Relaxed structures from a DFT study of Pt on Ge's site at the Lomer edge dislocation in Ge (Fd-3m)

They can include metastable forms and reference structures, such as a clean host or a free molecule. Learned potentials proposed many of the starting structures, and made any amorphous part.

The defect in the dipole's cell (Ge559Pt), relaxed in r2SCAN:
560
Lattice="19.962 -20.1924 -2.0262 19.9653 20.1924 1.9898 0 0 16.0607" pbc="T T T"
Ge 20.048 -18.034 -0.018
Ge 22.15 -16.588 -0.021
Ge 18.172 -16.546 -0.018
Ge 20.489 -12.263 -0.019
Ge 24.498 -12.266 -0.024
Ge 16.59 -12.202 -0.014
Ge 12.663 -12.081 -0.012
Ge 10.645 -10.764 -0.01
Ge 14.666 -10.754 -0.013
Ge 18.561 -10.782 -0.015
Ge 22.498 -10.812 -0.022
Ge 26.568 -10.844 -0.026
Ge 8.645 -6.778 -0.008
Ge 12.645 -6.765 -0.01
Ge 16.534 -6.575 -0.001
Ge 20.4 -6.473 -0.015
Ge 24.439 -6.447 -0.024
Ge 28.576 -6.32 -0.036
Ge 32.667 -6.309 -0.032
Ge 10.641 -5.476 -0.01
Ge 6.781 -5.27 -0.009
Ge 14.508 -5.253 -0.009
Ge 18.375 -5.014 0
Ge 22.346 -5.024 -0.017
Ge 26.427 -4.974 -0.034
Ge 34.823 -4.957 -0.032
Ge 30.62 -4.779 -0.03
Ge 9.392 -1.312 -0.01
Ge 11.884 -1.31 -0.011
Ge 5.632 -0.824 -0.005
Ge 15.648 -0.806 -0.014
Ge 1.605 -0.748 -0.003
Ge 19.69 -0.725 -0.017
Ge 23.739 -0.71 0.016
Ge 37.497 -0.692 -0.036
Ge 27.842 -0.559 -0.02
Ge 33.395 -0.553 -0.031
Ge 21.58 0.758 0.056
Ge 19.685 -19.443 1.99
Ge 22.332 -15.153 1.987
Ge 18.356 -15.127 1.99
Ge 20.393 -13.692 1.988
Ge 24.421 -13.733 1.984
Ge 16.521 -13.575 1.994
Ge 10.645 -9.427 1.997
Ge 14.667 -9.413 1.994
Ge 18.563 -9.386 1.993
Ge 22.502 -9.359 1.985
Ge 26.573 -9.34 1.982
Ge 30.612 -9.337 1.978
Ge 8.628 -8.11 1.999
Ge 12.656 -8.099 1.995
Ge 16.593 -7.964 1.995
Ge 20.491 -7.906 1.99
Ge 24.506 -7.913 1.985
Ge 28.591 -7.83 1.979
Ge 10.643 -4.173 1.998
Ge 6.867 -3.907 1.999
Ge 14.423 -3.892 1.998
Ge 18.195 -3.578 2.02
Ge 22.197 -3.579 1.988
Ge 26.321 -3.528 1.969
Ge 34.957 -3.495 1.976
Ge 30.626 -3.243 1.976
Ge 8.868 -2.601 1.997
Ge 12.413 -2.596 1.998
Ge 5.189 -2.222 2.003
Ge 16.093 -2.198 1.998
Ge 20.106 -2.095 2.006
Ge 24.157 -2.144 2.005
Ge 37.153 -2.111 1.972
Ge 28.27 -1.983 1.982
Ge 32.988 -1.971 1.977
Ge 8.267 1.973 2.001
Ge 12.995 1.979 1.994
Ge 4.102 2.113 2.005
Ge 17.156 2.143 1.992
Ge 25.163 2.188 2.011
Ge 36.066 2.223 1.974
Ge 28.843 2.596 1.983
Ge 32.39 2.605 1.978
Ge 10.63 3.244 1.996
Ge 6.297 3.498 2.001
Ge 14.959 3.508 1.991
Ge 19.068 3.635 1.986
Ge 23.061 3.573 2.034
Ge 26.83 3.887 1.988
Ge 34.39 3.911 1.976
Ge 30.613 4.175 1.981
Ge 8.617 7.83 1.998
Ge 12.665 7.83 1.994
Ge 16.74 7.93 1.989
Ge 20.761 7.915 1.99
Ge 24.664 7.971 1.985
Ge 28.599 8.1 1.982
Ge 10.643 9.337 1.996
Ge 14.675 9.351 1.992
Ge 18.751 9.367 1.99
Ge 22.692 9.392 1.985
Ge 26.591 9.417 1.982
Ge 24.736 13.578 1.983
Ge 16.832 13.738 1.992
Ge 20.861 13.695 1.988
Ge 22.899 15.129 1.986
Ge 18.922 15.156 1.989
Ge 21.113 2.137 2.131
Ge 20.047 -18.034 3.997
Ge 22.15 -16.588 3.994
Ge 18.171 -16.546 3.997
Ge 20.49 -12.263 3.996
Ge 24.499 -12.265 3.992
Ge 16.589 -12.203 4.001
Ge 12.663 -12.081 4.003
Ge 10.645 -10.765 4.005
Ge 14.666 -10.755 4.001
Ge 18.561 -10.783 3.999
Ge 22.498 -10.812 3.993
Ge 26.568 -10.844 3.99
Ge 8.643 -6.778 4.007
Ge 12.641 -6.768 4.003
Ge 16.523 -6.589 4
Ge 20.402 -6.475 3.995
Ge 24.438 -6.445 3.992
Ge 28.575 -6.319 3.988
Ge 32.666 -6.307 3.986
Ge 10.639 -5.477 4.005
Ge 6.779 -5.27 4.007
Ge 14.504 -5.257 4.003
Ge 18.363 -5.037 3.997
Ge 22.346 -5.022 3.994
Ge 26.429 -4.97 3.991
Ge 34.823 -4.957 3.984
Ge 30.62 -4.776 3.988
Ge 9.392 -1.313 4.005
Ge 11.883 -1.309 4.006
Ge 5.632 -0.824 4.011
Ge 15.64 -0.802 4
Ge 23.717 -0.76 3.991
Ge 1.605 -0.748 4.013
Ge 37.498 -0.692 3.98
Ge 19.733 -0.595 4.006
Ge 27.864 -0.574 3.991
Ge 33.396 -0.553 3.984
Ge 7.859 0.555 4.009
Ge 13.406 0.567 4.002
Ge 3.758 0.695 4.013
Ge 17.506 0.731 3.998
Pt 21.721 0.7 3.995
Ge 25.611 0.748 3.992
Ge 35.623 0.825 3.982
Ge 29.382 1.302 3.985
Ge 31.87 1.318 3.987
Ge 10.635 4.78 4.005
Ge 6.43 4.961 4.009
Ge 14.837 4.968 4.001
Ge 18.882 5.058 3.994
Ge 22.901 5.054 3.995
Ge 26.752 5.258 3.989
Ge 34.477 5.271 3.985
Ge 30.617 5.478 3.987
Ge 8.586 6.312 4.007
Ge 12.684 6.315 4.003
Ge 16.803 6.473 3.999
Ge 20.851 6.482 3.994
Ge 24.739 6.601 3.991
Ge 28.614 6.768 3.989
Ge 32.613 6.779 3.985
Ge 18.754 10.819 3.998
Ge 22.693 10.788 3.992
Ge 26.589 10.757 3.991
Ge 14.682 10.852 4.002
Ge 24.666 12.206 3.991
Ge 16.754 12.272 4
Ge 20.765 12.268 3.995
Ge 12.672 12.368 4.004
Ge 23.083 16.548 3.994
Ge 19.105 16.59 3.998
Ge 21.207 18.036 3.995
Ge 21.094 2.127 5.855
Ge 19.684 -19.443 6.005
Ge 22.332 -15.153 6.003
Ge 18.355 -15.127 6.006
Ge 20.392 -13.692 6.003
Ge 24.42 -13.733 5.999
Ge 16.519 -13.575 6.009
Ge 10.646 -9.428 6.012
Ge 14.667 -9.413 6.009
Ge 18.563 -9.387 6.006
Ge 22.502 -9.359 6.001
Ge 26.573 -9.34 5.998
Ge 30.612 -9.337 5.997
Ge 8.629 -8.11 6.016
Ge 12.657 -8.099 6.011
Ge 16.592 -7.964 6.006
Ge 20.491 -7.907 6.002
Ge 24.506 -7.913 5.999
Ge 28.591 -7.83 5.999
Ge 10.64 -4.176 6.013
Ge 6.866 -3.909 6.015
Ge 14.419 -3.895 6.009
Ge 18.187 -3.584 5.975
Ge 22.194 -3.581 5.999
Ge 26.317 -3.528 6.011
Ge 34.957 -3.494 5.992
Ge 30.626 -3.242 5.999
Ge 8.867 -2.601 6.013
Ge 12.411 -2.598 6.013
Ge 5.189 -2.222 6.018
Ge 16.09 -2.199 6.003
Ge 20.1 -2.105 5.992
Ge 24.154 -2.144 5.98
Ge 37.153 -2.111 5.987
Ge 28.27 -1.984 5.998
Ge 32.987 -1.97 5.992
Ge 8.267 1.973 6.016
Ge 12.993 1.979 6.011
Ge 4.101 2.114 6.02
Ge 17.15 2.142 6.002
Ge 25.158 2.185 5.971
Ge 36.065 2.223 5.99
Ge 28.84 2.595 5.988
Ge 32.388 2.605 5.996
Ge 10.629 3.245 6.014
Ge 6.296 3.498 6.016
Ge 14.955 3.509 6.012
Ge 19.056 3.637 6.004
Ge 23.048 3.563 5.952
Ge 26.825 3.885 5.988
Ge 34.389 3.91 5.994
Ge 30.61 4.173 5.992
Ge 8.617 7.83 6.015
Ge 12.665 7.831 6.012
Ge 16.74 7.93 6.009
Ge 20.761 7.914 5.998
Ge 24.664 7.971 5.997
Ge 28.599 8.099 5.996
Ge 10.643 9.338 6.014
Ge 14.675 9.352 6.012
Ge 18.751 9.367 6.006
Ge 22.692 9.391 5.999
Ge 26.591 9.417 5.999
Ge 24.735 13.577 5.998
Ge 16.832 13.738 6.008
Ge 20.861 13.695 6.003
Ge 22.899 15.13 6.002
Ge 18.922 15.156 6.005
Ge 21.574 0.751 7.933
Ge 20.047 -18.033 8.013
Ge 22.15 -16.587 8.01
Ge 18.171 -16.545 8.013
Ge 20.489 -12.263 8.012
Ge 24.498 -12.265 8.007
Ge 16.589 -12.203 8.016
Ge 12.661 -12.083 8.017
Ge 10.642 -10.767 8.018
Ge 14.664 -10.756 8.015
Ge 18.56 -10.782 8.014
Ge 22.498 -10.812 8.008
Ge 26.568 -10.843 8.006
Ge 8.642 -6.781 8.024
Ge 12.643 -6.768 8.018
Ge 16.53 -6.578 8.004
Ge 20.398 -6.473 8.005
Ge 24.438 -6.448 8.008
Ge 28.575 -6.319 8.012
Ge 32.666 -6.306 8.003
Ge 10.64 -5.478 8.022
Ge 6.78 -5.271 8.023
Ge 14.506 -5.254 8.017
Ge 18.372 -5.017 7.996
Ge 22.346 -5.024 8.006
Ge 26.426 -4.973 8.014
Ge 34.823 -4.957 7.999
Ge 30.619 -4.777 8.004
Ge 9.391 -1.312 8.02
Ge 11.883 -1.309 8.021
Ge 5.632 -0.823 8.026
Ge 15.645 -0.807 8.013
Ge 1.604 -0.747 8.028
Ge 19.685 -0.731 8.01
Ge 23.736 -0.713 7.97
Ge 37.496 -0.692 7.995
Ge 27.84 -0.56 7.999
Ge 33.394 -0.553 7.999
Ge 7.859 0.556 8.024
Ge 13.412 0.562 8.016
Ge 3.758 0.695 8.028
Ge 17.52 0.712 8.002
Ge 25.605 0.812 7.997
Ge 35.621 0.825 7.997
Ge 29.369 1.311 8
Ge 31.861 1.314 8.001
Ge 10.635 4.78 8.022
Ge 6.43 4.961 8.024
Ge 14.837 4.966 8.019
Ge 22.868 5.012 7.984
Ge 18.893 5.052 8.017
Ge 26.745 5.249 7.995
Ge 34.475 5.272 8.001
Ge 30.612 5.475 8
Ge 8.586 6.312 8.023
Ge 12.684 6.315 8.022
Ge 16.804 6.467 8.018
Ge 20.851 6.482 8.004
Ge 24.718 6.57 7.983
Ge 28.608 6.764 8
Ge 32.609 6.778 7.999
Ge 18.754 10.819 8.013
Ge 22.693 10.787 8.006
Ge 26.589 10.757 8.006
Ge 14.682 10.852 8.019
Ge 24.666 12.205 8.006
Ge 16.754 12.272 8.016
Ge 20.765 12.267 8.011
Ge 12.672 12.369 8.021
Ge 23.083 16.547 8.01
Ge 19.104 16.591 8.013
Ge 21.208 18.036 8.01
Ge 19.684 -19.443 10.02
Ge 22.332 -15.152 10.018
Ge 18.355 -15.127 10.021
Ge 20.392 -13.691 10.019
Ge 24.421 -13.733 10.014
Ge 16.52 -13.574 10.025
Ge 10.644 -9.431 10.027
Ge 14.668 -9.408 10.019
Ge 18.561 -9.384 10.02
Ge 22.5 -9.358 10.015
Ge 26.572 -9.34 10.014
Ge 30.611 -9.337 10.014
Ge 8.622 -8.12 10.029
Ge 12.656 -8.098 10.026
Ge 16.596 -7.955 10.016
Ge 20.49 -7.903 10.016
Ge 24.504 -7.914 10.015
Ge 28.59 -7.831 10.016
Ge 10.639 -4.174 10.028
Ge 6.866 -3.908 10.029
Ge 14.418 -3.894 10.026
Ge 18.172 -3.62 10.015
Ge 22.16 -3.593 10.014
Ge 26.277 -3.495 10.009
Ge 34.954 -3.494 10.007
Ge 30.616 -3.239 10.01
Ge 8.867 -2.6 10.028
Ge 12.41 -2.598 10.028
Ge 5.189 -2.222 10.033
Ge 16.093 -2.205 10.02
Ge 20.057 -2.142 10.02
Ge 24.073 -2.105 10.006
Ge 37.151 -2.11 10.002
Ge 28.246 -1.969 10.011
Ge 32.983 -1.969 10.007
Ge 8.269 1.972 10.031
Ge 13.006 1.975 10.025
Ge 4.102 2.114 10.036
Ge 17.177 2.118 10.016
Ge 21.197 2.155 9.987
Ge 25.16 2.207 10.007
Ge 36.064 2.224 10.005
Ge 28.842 2.6 10.008
Ge 32.387 2.602 10.009
Ge 10.636 3.243 10.028
Ge 6.298 3.498 10.032
Ge 14.976 3.5 10.023
Ge 19.091 3.606 10.012
Ge 23.081 3.625 10.012
Ge 26.834 3.897 10.008
Ge 34.387 3.91 10.009
Ge 30.614 4.176 10.01
Ge 8.617 7.831 10.031
Ge 12.665 7.83 10.029
Ge 16.743 7.926 10.025
Ge 20.762 7.912 10.015
Ge 24.653 7.949 10.001
Ge 28.596 8.095 10.009
Ge 10.643 9.338 10.031
Ge 14.676 9.351 10.028
Ge 18.751 9.365 10.02
Ge 22.693 9.387 10.012
Ge 26.582 9.403 10.006
Ge 24.735 13.575 10.014
Ge 16.832 13.738 10.024
Ge 20.861 13.695 10.019
Ge 22.899 15.129 10.017
Ge 18.923 15.156 10.021
Ge 20.047 -18.034 12.028
Ge 22.15 -16.588 12.025
Ge 18.171 -16.546 12.028
Ge 20.488 -12.262 12.027
Ge 24.497 -12.265 12.022
Ge 16.589 -12.2 12.031
Ge 12.665 -12.077 12.034
Ge 10.644 -10.764 12.037
Ge 18.56 -10.778 12.03
Ge 22.496 -10.811 12.024
Ge 26.567 -10.845 12.02
Ge 14.67 -10.746 12.032
Ge 8.641 -6.782 12.035
Ge 12.641 -6.767 12.033
Ge 16.521 -6.592 12.031
Ge 20.396 -6.477 12.025
Ge 24.432 -6.446 12.022
Ge 28.562 -6.306 12.019
Ge 32.662 -6.305 12.015
Ge 10.637 -5.479 12.033
Ge 6.779 -5.271 12.036
Ge 14.504 -5.256 12.034
Ge 18.359 -5.039 12.028
Ge 22.34 -5.025 12.025
Ge 26.404 -4.951 12.021
Ge 34.821 -4.956 12.013
Ge 30.612 -4.773 12.018
Ge 9.392 -1.311 12.036
Ge 11.884 -1.309 12.036
Ge 5.632 -0.824 12.041
Ge 15.647 -0.812 12.03
Ge 1.604 -0.747 12.043
Ge 19.684 -0.735 12.027
Ge 23.731 -0.696 12.023
Ge 37.495 -0.692 12.01
Ge 27.836 -0.556 12.021
Ge 33.393 -0.553 12.015
Ge 7.859 0.555 12.039
Ge 13.416 0.56 12.032
Ge 3.758 0.694 12.043
Ge 17.523 0.705 12.027
Ge 21.571 0.747 12.025
Ge 25.606 0.82 12.022
Ge 35.621 0.825 12.012
Ge 29.368 1.313 12.017
Ge 31.86 1.314 12.017
Ge 10.639 4.779 12.036
Ge 6.431 4.961 12.04
Ge 14.848 4.959 12.031
Ge 18.915 5.034 12.025
Ge 22.891 5.046 12.024
Ge 26.75 5.256 12.019
Ge 34.475 5.272 12.016
Ge 30.616 5.478 12.018
Ge 8.588 6.311 12.037
Ge 12.691 6.309 12.034
Ge 16.82 6.454 12.029
Ge 20.857 6.487 12.026
Ge 24.734 6.593 12.021
Ge 28.613 6.767 12.019
Ge 32.612 6.781 12.017
Ge 26.58 10.741 12.02
Ge 18.755 10.817 12.028
Ge 22.695 10.781 12.022
Ge 14.681 10.853 12.033
Ge 24.666 12.202 12.021
Ge 16.754 12.27 12.031
Ge 20.766 12.264 12.025
Ge 12.671 12.369 12.035
Ge 23.082 16.548 12.025
Ge 19.103 16.591 12.028
Ge 21.206 18.036 12.025
Ge 19.685 -19.443 14.035
Ge 22.331 -15.153 14.033
Ge 18.355 -15.127 14.036
Ge 20.392 -13.691 14.033
Ge 24.42 -13.733 14.029
Ge 16.52 -13.573 14.038
Ge 10.647 -9.426 14.044
Ge 14.671 -9.406 14.044
Ge 18.562 -9.383 14.039
Ge 22.5 -9.358 14.032
Ge 26.573 -9.34 14.027
Ge 30.612 -9.339 14.02
Ge 8.629 -8.109 14.044
Ge 12.658 -8.096 14.042
Ge 16.598 -7.953 14.046
Ge 20.49 -7.903 14.037
Ge 24.504 -7.914 14.03
Ge 28.591 -7.832 14.021
Ge 10.639 -4.176 14.042
Ge 6.867 -3.909 14.044
Ge 14.419 -3.895 14.042
Ge 18.174 -3.618 14.039
Ge 22.161 -3.592 14.034
Ge 26.278 -3.495 14.032
Ge 34.954 -3.494 14.022
Ge 30.616 -3.239 14.025
Ge 8.867 -2.6 14.043
Ge 12.41 -2.6 14.043
Ge 5.189 -2.223 14.048
Ge 16.093 -2.205 14.04
Ge 20.058 -2.141 14.036
Ge 24.074 -2.103 14.042
Ge 37.151 -2.111 14.017
Ge 28.247 -1.969 14.03
Ge 32.983 -1.969 14.022
Ge 8.269 1.972 14.046
Ge 13.007 1.975 14.04
Ge 17.178 2.119 14.038
Ge 25.161 2.208 14.037
Ge 36.065 2.224 14.02
Ge 28.843 2.6 14.026
Ge 32.387 2.602 14.025
Ge 10.636 3.242 14.043
Ge 6.298 3.498 14.047
Ge 14.977 3.5 14.04
Ge 19.094 3.607 14.041
Ge 23.085 3.628 14.041
Ge 26.835 3.897 14.028
Ge 34.387 3.91 14.023
Ge 30.614 4.176 14.025
Ge 8.617 7.829 14.045
Ge 12.667 7.828 14.04
Ge 16.744 7.925 14.034
Ge 20.763 7.912 14.035
Ge 24.655 7.951 14.04
Ge 28.598 8.096 14.028
Ge 10.646 9.333 14.042
Ge 14.678 9.348 14.037
Ge 18.751 9.365 14.036
Ge 22.695 9.388 14.033
Ge 26.585 9.405 14.036
Ge 24.735 13.576 14.028
Ge 16.831 13.738 14.038
Ge 20.861 13.694 14.033
Ge 22.899 15.129 14.031
Ge 18.922 15.156 14.034
Ge 4.102 2.113 14.051
Ge 21.201 2.159 14.058
Ge 13.413 0.561 16.049
Ge 25.607 0.814 16.048
Ge 35.622 0.825 16.027
Ge 29.371 1.311 16.034
Ge 31.863 1.314 16.033
Ge 10.636 4.779 16.05
Ge 14.839 4.966 16.044
Ge 18.896 5.052 16.035
Ge 26.747 5.251 16.041
Ge 34.476 5.273 16.03
Ge 30.614 5.477 16.033
Ge 12.685 6.312 16.047
Ge 16.808 6.466 16.041
Ge 20.853 6.484 16.046
Ge 28.61 6.766 16.037
Ge 32.611 6.781 16.03
Ge 18.754 10.819 16.043
Ge 22.694 10.787 16.039
Ge 26.59 10.757 16.036
Ge 14.683 10.851 16.045
Ge 24.666 12.206 16.036
Ge 16.754 12.271 16.045
Ge 20.765 12.267 16.04
Ge 12.673 12.367 16.047
Ge 23.083 16.547 16.039
Ge 19.103 16.59 16.043
Ge 21.207 18.035 16.04
Ge 7.859 0.555 16.054
Ge 3.758 0.694 16.058
Ge 17.523 0.713 16.053
Ge 6.43 4.961 16.054
Ge 22.873 5.017 16.064
Ge 8.586 6.311 16.052
Ge 24.723 6.574 16.057
